Simulation summary

crystal; space group; system; method; remark; result
ordered ZnSiP0.5SbAs0.5; C2; -; PET-MAD-S 1.6+D3(BJ) (machine-learned potential); -; E_form -0.1 eV atom⁻¹
CaMg4Ir; Pmma; -; r2SCAN; -; density of states within about 0.4 eV of the Fermi energy 0.476 states/eV per atom
ordered Hf0.75Zr0.25N; R3m; neutral N monovacancy (V(N)) (site 3 of 4), 32-atom cell, from the pure elements; r2SCAN; -; formation energy E_f 4.0 eV
Ba-Ir-Pt-Au compound Ba6IrPtAu2; R3; -; PBEsol; -; "elastic stiffness coefficient c33 37.22 GPa; elastic stiffness coefficient c44 13.59 GPa; Voigt-Reuss-Hill Poisson ratio ν_VRH 0.344"
Au-Ag-Zn compound AuAg6Zn2; C2/m; (110) facet, 11.4 Å film; HSE06; doubtful: it includes the strain energy of another functional's geometry; surface energy per unit area 0.9 J m-2
Ca-Mg-In compound Ca3Mg2In2; -; film with its surfaces parallel to the (001) planes, about 10 Å thick (on the ordered crystal's own axes), with Li for the outermost Ca; HSEsol; -; computed band-gap energy 0.0 eV
K2TlSbCl6; R3; neutral K monovacancy (V(K)) (site 1 of 2), 30-atom cell, from the pure elements; r2SCAN; -; formation energy E_f 4.3 eV
yttrium gallium arsenide Y6GaAs2; P-62m; (10-10) facet, 20.3 Å film; r2SCAN+SOC; -; density of states within about 0.2 eV of the Fermi energy 1.089 states/eV per atom